Calculations on the reaction NH2* → NH* + H* (decomposition of an adsorbed fragment; the group's H moves to a surface N atom that is three or more bonds from its site, and its N atom bonds to a surface Ga atom that is two bonds from its site) at two bonded surface atoms (Ga-NH2 and N-H) on otherwise clean (10-10)-oriented GaN surface (A = 1.32 nm² per surface cell) with r2SCAN+rVV10 yield a Bader charge of the reacting Ga atom at the transition state of 1.65 e and a Bader charge of the reacting H atom at the transition state of 0.46 e.